Simulation summary

Crystal; Symmetry; Functional; Magnetic moment [μB per atom]
Ca2HfVO6; P21/c; r2SCAN+U; 0.10
MnRuOBr4; P2/m, no. 10; r2SCAN+U+rVV10; 0.00
FeBr3; P1; PBE; 0.62
LiRaBi; P63/mmc; r2SCAN+rVV10; 0.00